Calculated properties

Formula, Case, Method, Remark, Result
amorphous Si3N4 surface with 4.3 NH2 nm⁻² and 4.3 NH nm⁻², "reaction [C2F3O2]* + HfCp(NMe2)3 → NMe2* + [C2F3O2]Hf(C5H5)(NMe2)2 (HfCp(NMe2)3 = (cyclopentadienyl)tris(dimethylamido)hafnium) at a full inhibitor layer of CF3COOH (bound by CF3COOH + NH2* → C2O2F3* + NH3; 3.4 per nm²), 1.16 nm² cell, gas at 10 Pa", transition-state theory on rev-vdW-DF2//r²SCAN+rVV10, not checked against measurements; a higher saddle may lie on the way; its edge-sharing tetrahedra may be unusually reactive; one patch of a glass that a learned potential made; the slab has a lower form; with estimated vibrations, "log10 of the net rate per site in s⁻¹, ignoring competing reactions (150 °C) -34.2; log10 of the net rate per site in s⁻¹, ignoring competing reactions (250 °C) -28.5; log10 of the net rate per site in s⁻¹, ignoring competing reactions (350 °C) -24.6"
a-HfO2 (6.7 OH/nm²), "reaction [C6H5N]H* + Hf(NMe2)4 → [C6H5N]Hf(NMe2)3* + HNMe2 (Hf(NMe2)4 = tetrakis(dimethylamido)hafnium) at a full inhibitor layer of aniline (bound by aniline + OH* → C6H6N* + H2O; 4.2 per nm²), less one molecule per cell,, 1.19 nm² cell, gas at 10 Pa", transition-state theory on HSE06-D3(BJ)//r²SCAN+rVV10, not checked against measurements; one patch of a glass that a learned potential made; with estimated vibrations, "log10 of the net rate per site in s⁻¹, ignoring competing reactions (150 °C) -11.2; log10 of the net rate per site in s⁻¹, ignoring competing reactions (250 °C) -10.2; log10 of the net rate per site in s⁻¹, ignoring competing reactions (350 °C) -9.5"
clean Ru(0001) surface, "reaction Si(nBu)(OH)3 → C4H11O3Si* + H* (by C-H scission; Si(nBu)(OH)3 = butyltrihydroxysilane), 1.01 nm² cell, gas at 10 Pa", transition-state theory on optB88-vdW//r²SCAN+rVV10, r2SCAN+rVV10 missed its lab check on sticking probabilities; assumes that the H is carried off; crowded by its periodic images; with estimated vibrations, "log10 of the net rate per site in s⁻¹, ignoring competing reactions (150 °C) 4.3; log10 of the net rate per site in s⁻¹, ignoring competing reactions (250 °C) 4.3; log10 of the net rate per site in s⁻¹, ignoring competing reactions (350 °C) 4.0; log10 of the net rate per site in s⁻¹, ignoring competing reactions (450 °C) 3.5"
"model SiOCH: methylated a-SiO2, 2.8 Si-CH3 nm⁻², 1.4 OH nm⁻²", "reaction O-H* + Si2Cl6 → O-Si(SiCl3)Cl2* + HCl at a full inhibitor layer of (dimethylamino)trimethylsilane (bound by SiMe3(NMe2) + H* → SiC3H9* + C2H7N; 0.7 per nm²), 1.45 nm² cell, gas at 10 Pa", transition-state theory on optB88-vdW//r²SCAN+rVV10, not checked against measurements; one patch of a glass that a learned potential made; the slab may have a lower form; with estimated vibrations, "log10 of the net rate per site in s⁻¹, ignoring competing reactions (250 °C) -8.5; log10 of the net rate per site in s⁻¹, ignoring competing reactions (400 °C) -7.0; log10 of the net rate per site in s⁻¹, ignoring competing reactions (550 °C) -6.0"
amorphous Al2O3 with 7.2 OH per nm², "reaction [C2H3O2]* + MoOCl4 → Cl* + [C2H3O2]MoOCl3* at a full inhibitor layer of acetic acid (bound by AcOH + OH* → C2H3O2* + H2O; 5.4 per nm²), 1.11 nm² cell, gas at 10 Pa", transition-state theory on optB88-vdW//r²SCAN+rVV10, "not checked against measurements; an unconfirmed saddle; one patch of a glass that a learned potential made; other bonds change too; the product can fall back, so it assumes a further step that takes 1 s; the reference layer relaxed to a lower form; the slab has a lower form; with estimated vibrations", "log10 of the net rate per site in s⁻¹, ignoring competing reactions (250 °C) -17.1; log10 of the net rate per site in s⁻¹, ignoring competing reactions (400 °C) -16.3; log10 of the net rate per site in s⁻¹, ignoring competing reactions (550 °C) -15.8"
clean W(110) surface, "reaction PC4H11O3* → PC4H10O2* + HO* at a full inhibitor layer of butylphosphonic acid (bound by BuPO3H2 → PC4H10O3* + ½ H2; 5.4 per nm²), 1.48 nm² cell", transition-state theory on rev-vdW-DF2//r²SCAN+rVV10, "r2SCAN+rVV10 missed its lab check on layers' densities and losses; an unconfirmed saddle; faster ways of decomposing weren't searched; other bonds change too; the initial surface has a lower form; the product can fall back, so it assumes a further step that takes 1 s; the products may lie far above their lowest places; with estimated vibrations", "log10 of the net rate per site in s⁻¹, ignoring competing reactions (150 °C) 1.4; log10 of the net rate per site in s⁻¹, ignoring competing reactions (250 °C) 1.2; log10 of the net rate per site in s⁻¹, ignoring competing reactions (350 °C) 1.1; log10 of the net rate per site in s⁻¹, ignoring competing reactions (450 °C) 1.0"